Calculated properties

monoclinic InBiCs2S4 (10-1) (space group No. 13) | r²SCAN+rVV10 | E_surf: 0.28 J m-2
cubic ordered W0.75Mo0.25 (space group No. 225) | r2SCAN meta-GGA | bulk elastic modulus: 309 GPa
orthorhombic Ta3SiTe6 (010) (space group No. 62) | r²SCAN+rVV10 | work function Φ: 4.81 eV
trigonal GaTeBr (space group No. 156) | r²SCAN+D4 | E_form: -0.66 eV atom⁻¹
tetragonal Au2RhSc2 (space group No. 139) | r2SCAN meta-GGA | volume: 17.7 A^3/atom
Cs2LaTh5O11N (space group Pm) | HSE06 hybrid DFT | volume: 17.4 A^3/atom
cubic Rh6Ca2B (space group No. 225) | DFT (PBEsol) | volume: 14.7 A^3/atom
hexagonal OsW7C8 (space group No. 187) | r2SCAN meta-GGA | volume: 10.3 A^3/atom
orthorhombic Li2GeSe2S (space group No. 36) | r²SCAN+rVV10 | crystal density: 3.43 g/cm3 | formation energy with respect to competing phases: 17 meV per atom | cohesion energy: 3.55 eV atom⁻¹
tetragonal SnAl2Te (space group No. 122), neutral Al vacancy, at the Al-rich extreme | r²SCAN+rVV10 | defect formation energy: 1.36 eV
orthorhombic Ba3PO2N2H (space group No. 62) | r2SCAN meta-GGA | bulk elastic modulus: 71 GPa
triclinic Zn8N3H8O2F11 (space group No. 1) | DD-RSH-CAM with spin-orbit coupling | calculated Eg^dir − Eg (DD-RSH-CAM): 0.11 eV
orthorhombic Ni4V5NbSi2 (space group No. 74) | r2SCAN meta-GGA | maximum atomic magnetic moment μ_max: 1.44 μB | μ_0M_s: 0.00 T | abs(P(EF)): 0.00 % | FM stabilisation energy against the most favourable competing order: -34 meV per magnetic atom
tetragonal Zn9Ir2Ru (116) (space group No. 139) | r2SCAN meta-GGA | work function Φ: 4.57 eV
orthorhombic CoMg2Ge6 (space group No. 64) | r2SCAN meta-GGA | magnetic moment: 0.00 μ_B/atom
monoclinic Ca2B2S5 (space group No. 15), Fe incorporated on the B sublattice | derived from HSE06, and from the study of a defect (r²SCAN, against HSE06's band edges) | depth of the Fe acceptor level from the nearest band edge: 1.62 eV